First-principles data

Calculations on orthorhombic lanthanum thorium sulfide (La2ThS5) (space group No. 62) with r2SCAN yield an isochoric specific heat at 298 K of 0.278 J/(g K). Calculations on orthorhombic Ga2GeO4 (space group No. 40) with r2SCAN yield an isochoric specific heat at 298 K of 0.482 J/(g K). Calculations on rock-salt strontium telluride with r2SCAN+rVV10 yield an isochoric specific heat at 298 K of 0.227 J/(g K). With r2SCAN, we obtain for orthorhombic scandium(III) selenide (space group No. 71) an isochoric specific heat at 298 K of 0.360 J/(g K).